DFT results

Hf4 O1, slab model of the (010) surface, around 14 Å in thickness by rev-vdW-DF2 -> theoretical band gap 0.00 eV
Au1 Br4 Cl2 Cs2 Cu1 [I4/mmm, tetragonal], (100) face, thickness t = 3.7 Å by HSEsol -> theoretical band gap 1.53 eV
LaIrNi2 [R3m], (11-20) surface, 4.2 Å film by HISS+SOC -> theoretical band gap 0.00 eV
Cu2 La2 O5 [Pbam, orthorhombic], (010) face, thickness t = 5.2 Å by PBEsol -> theoretical band gap 0.00 eV
Sb1 Y2 [P4/nmm, tetragonal], (100) face, thickness t = 6.6 Å by LDA -> theoretical band gap 0.00 eV
Nb4 Sn3 [I4/mmm, tetragonal] by PBEsol+DMFT -> theoretical band gap 0.00 eV
tricopper silicide [P63/mmc, hexagonal], (0001) face, thickness t = 8.1 Å by HSEsol -> theoretical band gap 0.00 eV
InAl2As3 [Pmn21] by r²SCAN+D3(BJ)-ATM -> theoretical band gap 1.39 eV
Ca2Sr6NiPd [Amm2] by LDA -> theoretical band gap 0.00 eV
In2 Rb2 S1 Se3 [Pm, monoclinic] by GW (G0W0 from r²SCAN) -> theoretical band gap 2.26 eV
As4 Ba3 In2 [C2/m, monoclinic], (110) face, thickness t = 12.5 Å by MS1 -> theoretical band gap 0.92 eV
Au1 C2 Sb1 Ti4 [P-6m2, hexagonal], (11-20) face, thickness t = 4.7 Å by HSE06 -> theoretical band gap 0.00 eV
Gd1 O4 Ru1 [P21/c, monoclinic], (001) face, thickness t = 3.6 Å by PBEsol+SOC (remark: not the ground state) -> theoretical band gap 0.21 eV
C2 Nb1 Ta1 [P4/nmm, tetragonal], (100) face, thickness t = 4.7 Å by PBEsol -> theoretical band gap 0.00 eV
Al1 Ga1 O6 Y2 [P21/c, monoclinic] by HSE06 -> theoretical band gap 6.89 eV
orthorhombic CV2, (001) face, thickness t = 5.0 Å by r²SCAN+D3(BJ) -> theoretical band gap 0.00 eV [measured: bulk VC0.5 (alloy, orthorhombic, Pbcn): band gap = 0 eV (a metal, no gap)]
NpPd3 [P63/mmc], (0001) surface, 16.5 Å film by LDA -> theoretical band gap 0.00 eV
Ge1 Pd1 Se4 [P2/m, monoclinic], 2D sheet, 1 monolayer by PBEsol+DMFT -> theoretical band gap 0.38 eV
At5 Cs2 Li3 [C2/m, monoclinic], (010) face, thickness t = 9.6 Å by HSE06 -> theoretical band gap 3.89 eV
Al3 La3 Si2 Zn1 [P-62m, hexagonal], (10-10) face, thickness t = 18.7 Å by LDA -> theoretical band gap 0.00 eV
Ga6 Ge1 La3 Si5 [R3, rhombohedral] by BEEF-vdW -> theoretical band gap 0.00 eV
Ag4 Bi1 Ca1 [F-43m, cubic] by r2SCAN -> theoretical band gap 0.00 eV
InSnTe [R-3m], sheet, 1 layer by HSEsol -> theoretical band gap 0.78 eV
Cd3 Ga2 N2 O4 Zn1 [P1, triclinic] by HSE06 -> theoretical band gap 1.63 eV
Cr1 Ga1 Ta5 V1 [Pmm2, orthorhombic] by PBEsol -> theoretical band gap 0.00 eV
Cd1 Hg1 Mg2 Se4 [Cm, monoclinic], (010) face, thickness t = 6.4 Å by PBEsol -> theoretical band gap 1.78 eV
C8 Mo1 Nb2 Ta5 [Pm, monoclinic] by HSE06 -> theoretical band gap 0.00 eV
In6 P1 Sb5 [Pmm2, orthorhombic] by HSE06 -> theoretical band gap 0.19 eV
Cu2 S1 Se2 Si1 [Cmc21, orthorhombic] by GW (G0W0 from r²SCAN) -> theoretical band gap 1.61 eV
Heusler VRu2Ga, (110) face, thickness t = 6.3 Å by HSE06 -> theoretical band gap 0.00 eV
CuGaAl [P4/nmm], (100) surface, 16.3 Å film by r²SCAN+D3(BJ) -> theoretical band gap 0.00 eV
VCu2 [I4/mmm], (101) surface, 9.8 Å film by PBEsol -> theoretical band gap 0.00 eV